Simulation summary

We ran PBE+D3(BJ) on Mo4SSe7 [P3m1] (+1% biaxial strain in the (0001) plane, other dimensions held) and found that its mean distance to the nearest neighbour is 2.512 Å, its shortest distance from Se to its first shell of neighbours is 2.529 Å and its longest distance from Se to its first shell of neighbours is 2.538 Å.
When NaCl-type BaS is calculated with GW (G₀W₀@PBE), the theoretical band gap is 3.4 eV. Experiment gives it a band gap of 3.78 eV (rock salt, indirect).
When WN$_{2}$ [Fd-3m, no. 227] (+4.5% [001] uniaxial strain) is calculated with PBE, the energy relative to the unstrained cell is 9.395 meV/atom and the uniaxial stress, positive in tension is 2.697 GPa.
When ReSTe [R3m] is calculated with r2SCAN+rVV10 (remark: doubtful: it includes the strain energy of another functional's geometry), the energy of formation is -0.1 eV/atom.
We ran HSE03 on Sr$_{2}$ZrTiO$_{6}$ [P4/mmm, no. 123] (at 2 GPa) and found that its theoretical smallest direct gap is 3.490 eV.
When Sn3S2Se4 [P3m1] is calculated with PBE+D3(BJ), the volume is 25 Å³/atom.
We ran PBEsol on Sn3Ge [C2/m] (-0.75% uniaxial strain along [100]) and found that its density of states within about 0.2 eV of the Fermi level is 0.445 states/eV per atom, its energy relative to the unstrained cell is 0.352 meV/atom and its uniaxial stress, positive in tension is -0.541 GPa.
We ran PBE on CdZnTe2 [P3m1] (-1% biaxial strain in the (0001) plane) (remark: without LO-TO splitting) and found that its top optical phonon is 166 cm-1.
We ran Vashishta (force field) on 24R-SiC [R3m] (+1.5% uniaxial strain along [11-20]) and found that its energy relative to the unstrained cell is 2.347 meV/atom and its uniaxial stress, positive in tension is 4.815 GPa.
When Hf$_{4}$TiCN$_{4}$ [R3m, no. 160] (+0.75% [11-20] uniaxial strain) is calculated with PBE, the theoretical band gap is 0.0 eV.
When NaFeO$_{2}$ [C2/m, no. 12] (+1% (001) biaxial strain) is calculated with PBEsol (remark: doubtful), the lattice constant b is 2.980 Å, the mean distance to the nearest neighbour is 2.097 Å, the shortest distance from O to its first shell of neighbours is 2.009 Å and the longest distance from O to its first shell of neighbours is 2.109 Å.
We ran r2SCAN on SrFePbBi [I4/mmm] and found that its density of states within about 0.2 eV of the Fermi level is 0.656 states/eV per atom and its largest spin moment on one atom is 2.786 μB.
When Zn$_{2}$AsI [R-3m, no. 166] is calculated with PBE, the energy of formation is -0.2 eV/atom.
When LuYSe2F2 [R-3m, rhombohedral] (+1.6% biaxial strain parallel to (0001)) is calculated with LDA (VWN), the theoretical band gap is 1.8 eV.
We ran PBE on MgPt$_{3}$N$_{3}$F$_{3}$ [Pm, no. 6] (ε$_{biax}$ = -3% in the (001) plane, all other strains zero) and found that its mean distance to the nearest neighbour is 1.900 Å, its shortest distance from Pt to its first shell of neighbours is 1.812 Å and its longest distance from Pt to its first shell of neighbours is 2.081 Å.
When Fe2O3 [R-3c] (+1% uniaxial strain along [1-100]) is calculated with rigid-ion Morse (force field), the energy relative to the unstrained cell is 0.822 meV/atom and the uniaxial stress, positive in tension is 2.793 GPa.
We ran r2SCAN on Pb$_{2}$GeSi$_{5}$ [Cm, no. 8] ([010] axis strained by -3%, remaining dimensions unchanged) and found that its mean distance to the nearest neighbour is 2.439 Å, its shortest distance from Si to its first shell of neighbours is 2.377 Å and its longest distance from Si to its first shell of neighbours is 2.596 Å.
When NiSb [P6$_{3}$/mmc, no. 194] (initialized in the wurtzite phase) is calculated with PET-OMat-S (machine-learned potential), the volume is 21 Å³/atom.
When a 2D form of InS is calculated with PBE, the mean in-plane Young's modulus of the sheet is 53.19 N/m.
When Zr3Al3C5 [P63/mmc] (+1% biaxial strain in the (0001) plane) is calculated with PET-MAD-S 1.6 (machine-learned potential), the volume is 12 Å³/atom.
When Au2Ga2Se3Te [P3m1] is calculated with PBE+D3(BJ), the density is 7.323 g/cm³, the mean distance to the nearest neighbour is 2.574 Å, the lattice constant a is 4.394 Å, the lattice constant c is 12.18 Å and the mean distance from the Au site to its 4 nearest neighbours is 2.555 Å.
We ran PBEsol on a 2D form of BiSbTe$_{3}$ (strained +2% along both in-plane axes) and found that its electron affinity is 4.7 eV.
When Zn$_{3}$S$_{2}$Se [Cm, no. 8] (-2.4% [100] uniaxial strain) is calculated with r2SCAN, the longest distance from Se to its first shell of neighbours is 2.437 Å and the mean transverse strain is 0.743 %.
When TiPt$_{3}$SSe$_{7}$ [Pm, no. 6] is calculated with r2SCAN+D3(BJ)-ATM (remark: doubtful: it relaxed to a cell whose proportions differ from the given one's by over 8%), the theoretical band gap is 0.3 eV.